* AgGa3Sb2Te2 [P-4m2], temperature: 900, bands: hse06: Boltzmann transport at a constant relaxation time (r2SCAN's bands fitted to HSE06's, with spin-orbit coupling) intrinsic (undoped) thermoelectric power at 900 K -200 uV/K
* AlRuRe [P4mm, tetragonal]: r2SCAN total magnetic moment per atom 0.00 Bohr magnetons per atom
* WTe2I [Pmmn]: r2SCAN+rVV10 modulus of rigidity 16 GPa, tensile modulus 41 GPa
* Si3As11 [Pm, monoclinic], gap: HSE06, wavelength: 589, thickness: 500: r2SCAN calculated Kane parameter Ep for the transition across the lowest direct bandgap 0.81 eV
* TcNb9Hf2 [P4/mmm, tetragonal]: anisotropic Eliashberg theory in PBEsol Tc obtained by solving the anisotropic Eliashberg equations 13.0 K
* BiNaTeSe [F-43m, cubic]: r2SCAN+rVV10 average volume per atom 29.0 Å³ per atom
* ScCo4In [F-43m], double counting: fixed, bands: r2scan, kelvin: 600: r2SCAN+DMFT at 600 K with a fixed double counting, paramagnetic, with an assumed rate for phonons ρ(T = 600 K) calculated within DMFT 85 μΩ·cm
* strontium metaborate [R-3c, rhombohedral]: r2SCAN+rVV10 static dielectric constant 6.8
* Sn2ZrO6 [Pnnm, orthorhombic], temperature: 300: r2SCAN lattice thermal conductivity along the most conductive direction at 300 K (BTE, r2SCAN) 37.44 W/(m K), isotopically pure average lattice thermal conductivity at 300 K (r2SCAN, BTE) 27.63 W/(m K), four-phonon contribution to the total scattering rate of heat-carrying phonons at 300 K (BTE, r2SCAN) 3.8 %, Λ at κ_cum/κL = 0.5 (r2SCAN phonon BTE, 300 K) 69.4 nm, r2SCAN-BTE κl ∥ a at 300 K 19.47 W/(m K), κ_lat,b (300 K, BTE, r2SCAN) 23.47 W/(m K)
* Os3Ru3Ti6AsP5 [P31m, trigonal]: r2SCAN calculated density 9.18 g/cm^3, energy relative to the most stable decomposition products 44 meV/atom, cohesive energy 6.01 eV/atom, electronic density of states at the Fermi level N(EF) 0.81 per eV per atom
* Al3Mg [P3m1, trigonal]: anisotropic Eliashberg theory in r2SCAN anisotropic Migdal–Eliashberg critical temperature Tc (r²SCAN, SOC-corrected where applicable) 1.3 K
* RbBaSb [Pnma], (001) surface: r2SCAN surface energy γ 0.36 J/m^2